Simulation summary

Ru (0001), bare, reaction triazole → C2H2N3* + H* (by N-H scission; triazole = 1,2,4-triazole), 1.01 nm² supercell by RPBE//r2SCAN+rVV10 (remark: not checked against measurements) => ΔE_rxn (separated reactants → adsorbed products) -1.14 eV
TiN(111) capped by 1 ML O in the next-layer N positions, with one in three O bearing H, reaction O-H* + MoCl5 → O-MoCl4* + HCl at a full inhibitor layer of trimethoxy(propyl)silane (bound by Si(nPr)(OMe)3 + H* → SiC5H13O2* + CH4O; 1.8 per nm²), less one molecule per cell,, at a gas pressure of 10 Pa, in a 1.62 nm² simulation cell by transition-state theory on optB88-vdW//r2SCAN+rVV10 (remark: not checked against measurements; each molecule is taken to wait as the bound ion; the adsorbed precursor is ionized, so this holds only at about one per cell; with estimated vibrations) => Arrhenius activation energy Ea with the adsorbed state as initial state, T = 400 °C 0.68 eV, base-10 logarithm of the unimolecular rate constant from the adsorbed state in s⁻¹ at 400 °C 8.3
CHOH* dissociation to COH* + H* at the (211) surface of iridium by r2SCAN+rVV10//rev-vdW-DF2 (remark: not checked against measurements) => ΔrE for separately adsorbed species -0.68 eV
gaseous germanium tetrachloride (GeCl4), Cl atom (bonded to Ge; one of 4 alike), single molecule in vacuum by HSE06 ΔSCF on r2SCAN+rVV10 geometries => EB(Cl 2p3/2) (E_vac = 0, calibrated to one experimental line) 206.53 eV, EB(Cl 2p3/2) − EB(Cl 2p3/2, Cl bonded to H in HCl gas) -0.86 eV
glassy MgSiO3, reaction Si-O + H2O → Si-OH + H-O of one molecule with one Si-O bond, single typical site: bond length 1.62 Å, Si under attack with 4 O neighbors, departing O with 2 Si neighbors and a bond angle of 122° by PBE0-D3(BJ) on r2SCAN+rVV10 geometries (remark: a learned potential made the glass) => calculated HOMO–LUMO gap at Γ of the initial molecule-free cell 6.20 eV, calculated supercell band gap at Γ with the unreacted molecule nearby 6.20 eV
gas-phase reaction TiCl3(NEt2) → TiCl3(NHEt) + C2H4 by PBE0-D3(BJ) (remark: not checked against measurements) => ΔH(298 K) of reaction 100.9 kJ/mol, ΔS_rxn at 298 K and 1 bar 169 J/(mol K)
one Ru adatom on pseudomorphic 2 ML Ru/Pt(111) by r2SCAN+rVV10 (remark: this method missed its lab check on metal adatoms; the added element's arrangement is assumed) => adsorption energy referenced to the isolated gas-phase atom (negative if bound) -5.324 eV
β-Ga2O3 (No. 12), osmium atom occupying a gallium lattice site (OsGa), lowest formation energy configuration for each q by DD-r2SCAN (remark: the supercell may bias an open shell's anisotropy; not checked against measurements) => algebraically smallest eigenvalue of Pij, the elastic dipole tensor, in the 0 charge state (positive if the crystal expands) 3.6 eV, intermediate eigenvalue of the elastic dipole tensor in charge state 0 (positive for lattice expansion) 6.0 eV, highest principal component of the elastic dipole tensor, P_max (charge state 0, positive for expansion of the host) 8.2 eV
AlN(0001) fully covered by NH2 and NH3 in a 3:1 ratio, one per top Al site, reaction Ru(chd)(CO)3 → Ru(chd)(CO)2* + CO (Ru(chd)(CO)3 = tricarbonyl(1,3-cyclohexadiene)ruthenium), 1.00 nm² supercell by rev-vdW-DF2//r2SCAN+rVV10 (remark: not checked against measurements; the polar slab has an unscreened field) => ΔE_rxn (separated reactants → adsorbed products) 1.61 eV, reaction energy from the separated reactants to the separated products 1.78 eV, byproduct desorption energy, E_des 0.17 eV
4H-SiC, rhodium atom occupying a carbon lattice site (RhC), site 2a, first coordination shell 4 × Si, average site–Si distance 1.89 Å by HSE06 (remark: a charge may not be stable) => E_ZPL (hole capture, initial charge 0) 2.46 eV, reorganization energy for hole capture by the q = 0 defect 0.89 eV, average phonon energy for hole capture in charge state 0 51 meV, classical barrier ΔEb for non-radiative hole capture in the 0 charge state 0.70 eV, luminescence peak if a centre of charge 0 captures a hole radiatively 1.57 eV, full width at half maximum of the emission band at 300 K for hole capture at charge 0 0.58 eV
a-InGaO (In:Ga = 1:1), In atom (neighbours O at 2.06, 2.07, 2.12, 2.14 and 2.34 Å; nearest metal Ga at 3.19 Å; 2.56 Å from the defect) at interstitial H (charge +1; as a hydroxyl; nearest metals Ga at 2.4 Å, In at 2.6 Å, In at 2.6 Å, In at 2.9 Å and In at 3.2 Å) by HSE06 on r2SCAN geometries (remark: such values missed their lab check, which had only other elements; a learned potential made the glass) => C_Q(¹¹⁵In) -259 MHz, quadrupole asymmetry parameter η 0.53
the gas-phase dissociation TaCl → Ta + Cl by PBE0-D3(BJ)//ωB97X-D3(BJ) (remark: not checked against measurements; a ground state's spin is unsure; an atom's spin-orbit lowering may be too small) => bond dissociation energy at 0 K 4.33 eV